Calculated properties

Q: What does r²SCAN give for tetragonal NaLaTa2O7 (I-4m2)?
A: The formation energy is -3.18 eV per atom.

Q: What does PBE give for double perovskite Ba2NiMoO6?
A: The formation energy is -2.20 eV per atom.

In experiments on SrP2O6 (phase not stated), the formation enthalpy is -587.5 kcal/mol, or -2.831 eV/atom (derived from vapour pressure data, Knudsen effusion).
Q: What does r²SCAN give for monoclinic strontium metaphosphate (C2)?
A: The formation energy is -2.67 eV per atom.

Task: estimate the r²SCAN result for Zr2Mn2InAl (Cmcm).
Answer: formation energy -0.36 eV per atom

Q: What does r2SCAN+rVV10 give for monoclinic Ag2PdBr4 (P2_1/c)?
A: The formation energy is -0.40 eV per atom.

Task: estimate the r²SCAN result for tetragonal ordered Cs0.5Rb0.5PaSe3 (P4/mmm).
Answer: formation energy -1.64 eV per atom

Q: What does HSE06 give for orthorhombic Ba2Lu2O5 (Pmma)?
A: The formation energy is -3.13 eV per atom.

Q: What does PBE give for LiSr2AlO4 (P21/m)?
A: The formation energy is -2.72 eV per atom.

Q: What does r²SCAN give for orthorhombic BaCdTl (Pnma)?
A: The formation energy is -0.46 eV per atom.

Task: estimate the r²SCAN result for rhombohedral Zr2Cu3Be14 (R3m).
Answer: formation energy -0.24 eV per atom

Task: estimate the r2SCANh result for rhombohedral magnesium tin nitride (R-3m).
Answer: formation energy -0.43 eV per atom

Task: estimate the PBE result for orthorhombic TmNi3IrB4 (Pmn2_1).
Answer: formation energy -0.47 eV per atom